First-principles data

With r2SCAN+rVV10, we obtain for K2MgSnS4 (space group I-42m) a D_calc of 2.98 g/cm³, an E_compound − E_competing phases of -4 meV atom⁻¹ and a cohesive energy (E_coh) of 3.67 eV/atom.

With HSE06, we obtain for rhombohedral magnesium hafnate (space group R3̄) a theoretical energy gap of 6.76 eV.

Calculations on monoclinic RbHf₄Cl₅ (space group P2/c) with r2SCAN+rVV10 yield a mean atomic volume of 24.1 Å³/atom.

Calculations on monoclinic Y₇Ni₈AlF₄₀ (space group P2) with r2SCAN+U yield a formation energy of -3.43 eV/atom.

Calculations on a (112̄0)-oriented surface of trigonal InGa₅(OH)₆F₁₂ (space group P3̄) with r2SCAN yield a surface energy of 0.71 J m-2.

Calculations on triclinic CaN₉ (space group P1̄) with r2SCAN yield a formation energy of -0.15 eV/atom.

Calculations on rhombohedral SrCa₂WO₆ (space group R3) with HSE06 yield a theoretical smallest direct gap of 5.02 eV, a D_calc of 5.41 g/cm³ and an E_compound − E_competing phases of 29 meV atom⁻¹.

Calculations on Cr5B4 (space group P42/mmc) with PBEsol yield a mean atomic volume of 8.5 Å³/atom.